Computed values

A surface O atom (bonded to H and Si, and to Mo of the adsorbate; donating an H bond to O; 0.3 Å below the adsorbate-free surface's top heavy atom) beside intact adsorbed MoOCl4 on hydroxylated α-cristobalite SiO2(101) (single silanols, 4.9 OH/nm²) (adsorbate coverage of 0.61 per nm²) was studied in r2SCAN+rVV10, where its d(O–H) equals 0.98 Å, its d(O–Si) equals 1.66 Å, its O(surface)-Mo(adsorbate) bond distance equals 2.47 Å and its H-to-acceptor separation in the H bond donated to oxygen equals 2.07 Å.